Computed values

Q: What does DFT-r2SCAN give for Na5TlO4 (Pnc2)?
A: The volume is 14.7 Å³ per atom.

Q: What does DFT-r2SCAN give for RbAuTe2 (P4/mbm, no. 127)?
A: The density is 6.14 g/cm³, the energy above competing phases is -26 meV/atom and the cohesive energy is 2.81 eV/atom.

Q: What does DFT-r2SCAN give for Ca6Cu5Si7 (P-62m, no. 189)?
A: The density is 3.46 g/cm³, the energy above competing phases is -2 meV/atom, the cohesive energy is 4.07 eV/atom and the states at Fermi level is 0.26 per eV per atom.

Q: What does PET-OMat, harmonic (on a structure that the potential relaxed and DFT didn't) give for Ca2Ni3F12 (R-3, no. 148)?
A: The lowest optical phonon at Γ (negative if imaginary) by a learned potential is 87 cm⁻¹, the highest phonon at Γ without the LO shift by a learned potential is 631 cm⁻¹, the lowest phonon among the waves that double the cell (negative if imaginary) by a learned potential is 47 cm⁻¹, the most imaginary phonon (negative, or 0 if there is none) by a learned potential is 0 cm⁻¹, the top of the phonon spectrum by a learned potential is 635 cm⁻¹ and the mean phonon frequency by a learned potential is 282 cm⁻¹.

Task: estimate the r2SCAN+rVV10 result for CuAuIn2Te4 (P-42m).
Answer: density 6.58 g/cm³ and cohesive energy 3.21 eV/atom

Task: estimate the r2SCANh result for cesium metatitanate (Cmcm, no. 63).
Answer: formation energy -2.62 eV per atom

Task: estimate the r2SCAN+rVV10 result for Ra2BiTe (C2/m, no. 12).
Answer: magnetic moment 0.00 μB per atom

Q: What does r2SCAN+U give for RbMoTeF5 (P-1)?
A: The largest atomic moment is 0.98 μB, the magnetisation is 0.00 T and the lead of parallel spins over the best other order is -50 meV per magnetic atom.

Q: What does DFT-r2SCAN give for a (0 2 1)-oriented MoBe surface (Cmcm, no. 63)?
A: The surface energy is 3.36 J/m².

Task: estimate the r2SCAN+rVV10 result for MnPSe3 (R-3).
Answer: density 4.58 g/cm³, energy above competing phases -78 meV/atom and cohesive energy 3.53 eV/atom

Q: What does PBE force theorem give for MnCuGe (R3m) (transition: Curie)?
A: The Curie-Weiss temperature by the force theorem is 357 K.

Task: estimate the PBE+D3 result for Si(NH3)H3I (P21/m).
Answer: volume 13.2 Å³ per atom